First-principles data

Al(C2H5)Cl* fragmentation step giving AlCl* + C2H5* on an Al3Sc(111) slab with an Al/Sc mixed termination by rev-vdW-DF2 → Al-C distance in the transition state (breaking bond) 2.60 Å, magnitude of the transition state's imaginary frequency (rigid slab) 134 cm-1, net Bader charge on the adsorbate in the transition state -1.05 e, zero-point correction to the forward barrier -0.04 eV
reaction Al(C2H5)2(EtCp)* → Al(C2H5)(EtCp)* + C2H5* on Al-terminated RuAl(100) by rev-vdW-DF2 → Al-C distance in the transition state (breaking bond) 2.45 Å, magnitude of the transition state's imaginary frequency (rigid slab) 46 cm-1, net Bader charge on the adsorbate in the transition state -1.41 e, zero-point correction to the forward barrier 0.02 eV
reaction Al(CH3)3* → Al(CH3)2* + CH3* on Al/Ni-terminated NiAl(110) precovered with 4.3 CO per nm², lateral cell area: 0.94 nm² by rev-vdW-DF2 → Al-C distance in the transition state (breaking bond) 2.73 Å, magnitude of the transition state's imaginary frequency (rigid slab) 88 cm-1, net Bader charge on the adsorbate in the transition state 0.18 e, zero-point correction to the forward barrier -0.02 eV